We ran PBEsol on Pt6Zn2PbSb3 [Pm] and found that its near-Fermi-level density of states (DOS, window half-width ≈ 0.4 eV) is 0.374 states/eV per atom, its G_H is 39.23 GPa, its aggregate Young's modulus Y (VRH) is 106.8 GPa, its frequency of the highest optical mode at Γ in the computed cell is 206.9 cm⁻¹, its mixing enthalpy with respect to Cmcm Pt3ZnSb2 and Cmcm Pt3ZnPb2 is -1.528 meV/atom and its Poisson's ratio (Hill) is 0.362.
When YHf2N3 [C2/m] is calculated with PBEsol, the near-Fermi-level density of states (DOS, window half-width ≈ 0.4 eV) is 0.243 states/eV per atom.
We ran r²SCAN on a N dopant on an O site in Ge2La2OY2 [I4/mmm, tetragonal] (substitution level 1/5) (remark: doubtful: the average over energy may be far from the value at the Fermi level itself, and can even change the other way) and found that its near-Fermi-level density of states (DOS, window half-width ≈ 0.4 eV) is 0.706 states/eV per atom.
We ran optB88-vdW on BaIrGa2 intermetallic [P63/mmc, hexagonal] and found that its near-Fermi-level density of states (DOS, window half-width ≈ 0.4 eV) is 0.694 states/eV per atom.
When Pb substituting for Sn (next to 2 Ge and 2 Si) in SnGe4Si [P1] (1 in 4) is calculated with r2SCAN+rVV10+SOC, the near-Fermi-level density of states (DOS, window half-width ≈ 0.4 eV) is 0.040 states/eV per atom.
When Hf substituting for Y in Y3AuAl3Ge2 [P31m] (1 in 9) is calculated with HSE06, the near-Fermi-level density of states (DOS, window half-width ≈ 0.4 eV) is 0.353 states/eV per atom.
We ran AM05 on neutral interstitial Zn in BaMgZn2Al2 intermetallic [P-3m1, trigonal] (24 atoms per supercell) and found that its near-Fermi-level density of states (DOS, window half-width ≈ 0.4 eV) is 0.454 states/eV per atom.
We ran PBEsol on MgLa12In3 intermetallic [P4/mmm, tetragonal] and found that its near-Fermi-level density of states (DOS, window half-width ≈ 0.4 eV) is 1.264 states/eV per atom.
We ran r2SCAN+rVV10 on a Ta dopant on a Ge site in manganese gallium germanide (MnGaGe) [P4/nmm, tetragonal] (substitution level 1/8) and found that its near-Fermi-level density of states (DOS, window half-width ≈ 0.4 eV) is 0.464 states/eV per atom, its spin polarization P close to the Fermi level is -21.70 %, its total spin moment per cell is 23.9 μB and its largest on-site spin moment is 3.515 μB.
We ran HSE06 on Au substituting for Ag in AgTaS3 [Cmcm] (1 in 6) (remark: doubtful: the average over energy may be far from the value at the Fermi level itself, and can even change the other way) and found that its near-Fermi-level density of states (DOS, window half-width ≈ 0.4 eV) is 0.011 states/eV per atom.
We ran HSE06 on a Si dopant on a Ge site (next to 1 Ge and 3 Sn) in CGe3Sn2 [Cm, monoclinic] (substitution level 1/18) and found that its near-Fermi-level density of states (DOS, window half-width ≈ 0.4 eV) is 0.031 states/eV per atom.
We ran r2SCAN+SOC on In substituting for Au (site 1 of 2) in La2Au3Ag [Fmmm] (1 in 18) and found that its near-Fermi-level density of states (DOS, window half-width ≈ 0.4 eV) is 0.679 states/eV per atom.